Calculated properties

Q: What does DD-PBE0 give for fluorine substituting for oxygen in amorphous indium zinc oxide with In:Zn = 2:1 (at an O site originally bonded to In at 2.05 Å, In at 2.10 Å, In at 2.20 Å, In at 2.34 Å) (remark: a learned potential made the glass; not checked against measurements; one site in one model)?
A: The Fermi level, counted upwards from the conduction band minimum, at which the ion takes two electrons and parts into a neutral O vacancy and a distant ion (charge +1) is 0.60 eV.

Task: estimate the r2SCAN+rVV10 result for the band of the antisymmetric C-H stretch of CH3 bonded to N (3 modes per cell) at the reacting site after the step SiMe3(NMe2) → SiMe3* + NMe2* on W(110)-(2×1)-O with O in threefold hollows at half-monolayer coverage (1.1 nm² cell) (remark: such values missed their lab check in r2SCAN+rVV10; the product may have lower forms).
Answer: intensity-weighted band centre (harmonic) 3076 cm⁻¹, band position with Morse anharmonic correction 2936 cm⁻¹ and harmonic wavenumber with deuterium substituted for hydrogen 2279 cm⁻¹